First-principles data

When Pt5AuSi (space group P4/mmm) is calculated with r2SCAN meta-GGA, the 11 component of the elastic stiffness tensor in Voigt notation is 292 GPa, the 12 component of the elastic stiffness tensor in Voigt notation is 230 GPa, the 13 component of the elastic stiffness tensor in Voigt notation is 180 GPa, the 33 component of the elastic stiffness tensor in Voigt notation is 295 GPa, the 44 component of the elastic stiffness tensor in Voigt notation is 49.2 GPa and the 66 component of the elastic stiffness tensor in Voigt notation is 126 GPa.
We ran r2SCAN meta-GGA on Bi<sub>3</sub>In<sub>4</sub>S<sub>10</sub> (space group P-1, triclinic) and found that its 11 component of the elastic stiffness tensor in Voigt notation is 105 GPa, its 12 component of the elastic stiffness tensor in Voigt notation is 24.7 GPa, its 13 component of the elastic stiffness tensor in Voigt notation is 30.3 GPa, its 22 component of the elastic stiffness tensor in Voigt notation is 84.5 GPa, its 23 component of the elastic stiffness tensor in Voigt notation is 30.0 GPa and its 33 component of the elastic stiffness tensor in Voigt notation is 68.4 GPa.
When AgCuSbS<sub>4</sub> (space group Imma, orthorhombic) is calculated with r2SCAN meta-GGA, the 44 component of the elastic stiffness tensor in Voigt notation is 30.4 GPa, the 55 component of the elastic stiffness tensor in Voigt notation is 22.6 GPa and the 66 component of the elastic stiffness tensor in Voigt notation is 11.6 GPa.
We ran r2SCAN meta-GGA on PbCuVO<sub>4</sub>(OH) (space group Pnma, orthorhombic) and found that its 44 component of the elastic stiffness tensor in Voigt notation is 27.2 GPa, its 55 component of the elastic stiffness tensor in Voigt notation is 28.9 GPa and its 66 component of the elastic stiffness tensor in Voigt notation is 38.1 GPa.